First-principles data

unsupported 5-cation-layer (111) slab cleaved from ferroelectric o-HfO2 (Pca21), polar c axis, 45 Å² surface cell with 4 H2O adsorbed per face and 1 H⁺ moved from the P+ face to the P− face by r2SCAN+rVV10 (remark: not checked against measurements) → change from the bulk in the spacing between cation layers 1 and 2 (counted from the polarization's positive face) 0.1 %, change from the bulk in the spacing between cation layers 2 and 3 (counted from the polarization's positive face) 0.0 %, change from the bulk in the spacing between cation layers 3 and 4 (counted from the polarization's positive face) 0.0 %, change from the bulk in the spacing between cation layers 4 and 5 (counted from the polarization's positive face) -0.3 %